clean GaAs(001)-β2(2×4), strained by +3.0% in its plane, reaction 2 As (top layer) → As2(g) + a dimer vacancy (desorption of a group V dimer) at the two atoms of one dimer (bare As and bare As), top dimer, 2.71 nm² surface cell
functional: RPBE//r2SCAN+rVV10
remark: not checked against measurements; for the first to leave a perfect terrace
reaction energy to the separated products: 2.42 eV

reaction Ru(Me-amd)2(CO)2* → Ru(CH3NC(CH2)NCH3)(Me-amd)(CO)2* + H* on Ru(10-11), Me-amd: N,N'-dimethylacetamidinate
functional: RPBE//rev-vdW-DF2
forward barrier E$_{a}$,fwd, referenced to the adsorbed reactant: 0.39 eV
E$_{TS}$ − E(gas-phase reactant): -0.91 eV

α-cristobalite SiO2(101) with 4.9 single silanols per nm², reaction O-H* + Cu(dmap)2 → O-Cu(dmap)* + Hdmap (first ligand exchange; dmap = 1-dimethylamino-2-propoxo), 1.63 nm² cell
functional: rev-vdW-DF2//r2SCAN+rVV10
remark: not checked against measurements
adsorption energy before reaction (negative if bound): -1.76 eV
E$_{rxn}$ (separated products vs. separated reactants): -0.23 eV
ΔE$_{rxn}$ from the separated reactants to the separated products, at the most favourable site found: -0.50 eV
energy of reaction from isolated reactants to adsorbed products, before any product desorbs: -1.63 eV
energy cost of desorbing the gaseous product from the surface: 1.40 eV

monoclinic IGZO (P2/m), ($\mathrm{Si_{Ga}}$ + $\mathrm{V_{In}}$) complex, Ga and Zn ordered in rows, charge -2, on the In site with 6 O at 2.15 to 2.21 Å, atom: Si with 4 O at 1.62 to 1.68 Å, part of the defect
functional: r2SCAN ΔSCF
remark: such values missed their lab check; the frozen core may make Si's shifts 10 to 20% too large
Si 2p binding energy minus that of silicon substituting for gallium in charge state +1: -1.03 eV
initial-state contribution to the Si 2p core-level shift relative to substitutional Si on the Ga site in charge state +1: -1.04 eV
core-hole screening contribution to the Si 2p binding-energy shift with respect to substitutional Si_Ga with charge +1: 0.01 eV

Bi single atom on pristine 1T-phase SnS$_{2}$ monolayer, free-standing
functional: r2SCAN+rVV10
remark: not checked against measurements
penetration barrier through the sheet from the landing site: 3.48 eV
through-sheet diffusion barrier from the deepest site: 3.87 eV

initially clean Si(100)-p(2×2) (asymmetric dimers) with 3.4 HF/nm² added, recoil ejection of SiF from the surface, center-of-mass impulse on SiF along the outward normal, with its Si atom 1.51 Å below the highest atom and 3 Si-Si bonds to the substrate, cell area 1.18 nm², T = 0 K
functional: RPBE on r2SCAN geometries
remark: the same calculation in r2SCAN missed its lab check on differences between elements' cohesive energies
E$_{removal}$ (neutral SiF to infinite separation, unrelaxed): 5.68 eV

hexagonal silicon carbide (P6$_{3}$mc), Sb on Si's site at the triple Shockley stacking fault (5,3) on (0001), polytype 4H, Zhdanov indices listed towards the silicon face, defect charge +1, with respect to its bulk h site on whichever side of the polar fault is lower in energy
functional: PBEsol on rescaled r2SCAN geometries (VASP)
remark: not checked against measurements; uncertain by about 0.01 eV from the potential step across the fault
site energy E$_{site}$ in cubic (ABC) stacking at a distance of 0.9 Å from the central plane of the fault in the anion-face direction: 0.181 eV
site energy at 1.6 Å from the fault center toward the cation face (hexagonal stacking): 0.193 eV
site energy E$_{site}$ in cubic (ABC) stacking at a distance of 3.5 Å from the central plane of the fault in the anion-face direction: 0.112 eV

an isolated pair of neutral Cl and Tc atoms, lowest electronic state found
functional: scalar-relativistic r2SCAN
energy spacing of the two most stable electronic configurations identified at an interatomic distance of 0.7 Å: 0.51 eV
energy spacing of the two most stable electronic configurations identified at an interatomic distance of 0.8 Å: 0.23 eV
energy spacing of the two most stable electronic configurations identified at an interatomic distance of 1.1 Å: 0.01 eV
energy spacing of the two most stable electronic configurations identified at an interatomic distance of 1.2 Å: 0.10 eV
energy spacing of the two most stable electronic configurations identified at an interatomic distance of 1.3 Å: 0.01 eV
energy spacing of the two most stable electronic configurations identified at an interatomic distance of 1.4 Å: 0.01 eV

aqueous reaction of water with the V$_{2}$O$_{5}$ model cluster VO(OH)$_{2}$-OVO(OH)$_{2}$ that breaks the V–O bond, hydrolysis pathway, in pure water, 3 extra water molecules treated explicitly
functional: ωB97M-V/C-PCM//B3LYP-D4
remark: this method missed its lab check; includes the metal's uptake of water; the metal may hold too few waters; forms with a further bridge, which can be much lower, were left out
ΔG of the reactant complex vs. separated reactants (25 °C): 38.4 kJ/mol
free energy barrier to V–O bond breaking measured from the isolated reactants at 25 °C: 89.2 kJ/mol
product-complex free energy at 25 °C, referenced to the free reactants: 47.4 kJ/mol

gaseous PI2
functional: PBE0-D3(BJ)
P-I bond length (central atom to ligand): 2.412 angstrom
intrinsic atomic orbital partial charge on the central phosphorus: 0.05 e
q$_{Bader}$(P), central atom: 0.28 e

gaseous Cu(acac)(CO), name: (acetylacetonato)(carbonyl)copper
functional: r2SCAN-D4//ωB97X-D3(BJ)
remark: not checked against measurements; an electronic state is unsure
vertical IE: 8.00 eV

pristine TiN (100) facet, C atom (bonded to 3 H and Si; one of 3 alike) of intact adsorbed SiMe3Cl, 0.86 nm⁻² coverage
functional: r2SCAN ΔSCF on r2SCAN+rVV10 geometries
remark: its lab check passed, but had no case like this; at best metastable, as a reacted form is lower; the hole is probably overscreened in this small cell
C 1s core-level binding energy (CLBE, Fermi-level reference, aligned to one measured peak): 285.86 eV

ZnO (P63mc), S on O's site at the I2 stacking fault on (0001), charge 0
functional: r2SCAN
remark: not checked against measurements
segregation energy at the site closest to the fault plane (negative = bound): -0.093 eV
change in fault energy per 1% of sites, estimated for a dilute random solid solution: -1.1 mJ/m²

a regular O atom near the interface of amorphous Al2O3 on amorphous InGaZn4O7, 3.0 Å into the amorphous Al2O3 from interface 2, total charge +1, reaction: O-H → H on another O, sought towards the channel's middle
functional: r2SCAN
remark: one path at one site in one model; not checked against measurements
activation energy of the forward reaction: 0.14 eV
activation energy for the reverse reaction, E$_{a}$,r: 0.94 eV
reaction energy: -0.80 eV

amorphous In-Ga-Zn oxide (In:Ga:Zn = 1:1:4), O atom (bonded to 1 In and 3 Zn; 3.78 Å from the defect) at interstitial H (charge -1; as a hydroxyl; nearest metals Zn at 2.3 Å, In at 2.6 Å, Ga at 2.7 Å, In at 2.8 Å and Ga at 2.8 Å)
functional: LAK on r2SCAN geometries
remark: such values missed their lab check; a learned potential made the glass; it may ionize in a larger cell; metals trap two of the electrons, and in HSE06 such forms are almost never as stable as charge +1
¹⁷O NMR quadrupolar coupling parameter C_Q: 2.89 MHz

Cu (111), bare, reaction Mo(cht)(CO)3 → C10H7MoO3* + H* (by C-H scission; Mo(cht)(CO)3 = tricarbonyl(cycloheptatriene)molybdenum), supercell area of 0.88 nm²
functional: rev-vdW-DF2//r2SCAN+rVV10
remark: not checked against measurements
reaction energy with the products still adsorbed, referenced to the separated reactants: -0.63 eV

monoclinic hafnia (P2$_{1}$/c), $\mathrm{Ti_{i}}$, charge +3, spin 1/2, about C1 symmetry, nucleus: Ti with 6 O at 1.89 to 2.67 Å and 2 Hf at 2.57 to 2.69 Å, part of the defect and with the most spin
functional: HSE06
remark: transition-metal guests' couplings missed their lab check; much of the isotropic part may be the PAW potential's error; the orbital term is left out, and may be large
principal value of A(⁴⁷Ti) with the smallest magnitude: -3.33 MHz
intermediate-magnitude principal value of the ⁴⁷Ti hyperfine tensor: 16.7 MHz
⁴⁷Ti hyperfine matrix eigenvalue with the largest absolute value: 40.6 MHz
core correction A$_{1c}$ to the isotropic ⁴⁷Ti HFCC: 46.9 MHz

hexagonal rhenium (P6$_{3}$/mmc), Se on Re's site at the I2 stacking fault on (0001)
functional: r2SCAN
remark: not checked against measurements; the reference site may not be converged
segregation energy at the site closest to the fault plane (negative = bound): 0.313 eV
minimum segregation energy among sites near the fault, negative if attractive: -0.017 eV

polar orthorhombic (Pca21) Hf0.5Zr0.5O2 with Y on 6.25% of the cation sites and compensating vacancies on 1.56% of the O sites, (111) film at -2% biaxial strain, one quasi-random Hf15Zr15Y2O63 cell, uniform polarization reversal with the polar and spacer layers swapping roles
functional: r2SCAN
remark: the same calculation in r2SCAN+rVV10 missed its lab check; real films switch at far lower fields
forward intrinsic coercive field (maximum-slope estimate from the switching path): 8.1 MV/cm
intrinsic coercive field for backward switching, from the steepest slope of the energy path: 6.7 MV/cm

Si$_{0.75}$Ge$_{0.25}$(001) channel strained to Si with HfO$_{2}$/SiO$_{2}$ as gate dielectric, O atom (bonded to 2 Si at 1.64 to 1.68 Å with an angle of 143°; 5.7 Å from the defect's centre; 0.1 Å into the Si0.75Ge0.25 from the Si0.75Ge0.25/SiO2 interface at the channel's upper face) at interstitial H (charge -1; 1.4 Å into the amorphous SiO2 from the Si0.75Ge0.25/SiO2 interface at the channel's upper face) in a stack
functional: HSE06
remark: one small model of the interface; the alloy is an ordered stand-in
IAO atomic charge of oxygen in the electronic ground state: -0.89 e

amorphous In-Zn oxide (In:Zn = 2:1), O atom (neighbours In at 2.12 Å (which has 5 O), In at 2.16 Å (6 O), In at 2.18 Å (5 O), In at 2.24 Å (5 O)), defect-free, quenched sample 2
functional: r2SCAN
remark: not checked against measurements; a learned potential made the glass
O 1s binding energy shift without final-state effects, relative to the O average in the defect-free film: 0.24 eV

amorphous In-Ga-Zn oxide (In:Ga:Zn = 2:1:2), O atom (bonded to 3 In and 1 Zn; 2.74 Å from the defect) at an O vacancy (charge 0; the missing O was bonded to 2 In and 2 Zn; nearest metals Zn at 1.6 Å, Zn at 1.7 Å, In at 1.9 Å, In at 2.6 Å and Ga at 3.4 Å)
functional: LAK on r2SCAN geometries
remark: such values missed their lab check; a learned potential made the glass
¹⁷O NMR quadrupolar coupling parameter C_Q: -1.67 MHz

alpha-Al2O3 (R-3c), Mg on Al's site next to a vacancy of Al, charge -1, spin 1/2, about C1 symmetry
functional: HSE06
remark: the ground state is unsure
total spin population on the Al atoms: -0.01 electrons
total spin population on the Mg atoms: 0.00 electrons
total spin population on the O atoms: 1.01 electrons

isolated Mo adatom on Ta(110) with 25% Ag in the top layer
functional: PBEsol
remark: the same calculation in r2SCAN+rVV10 missed its lab check on metal adatoms; the added element's arrangement is assumed
E$_{ads}$ (vs. isolated atom, negative = bound): -5.282 eV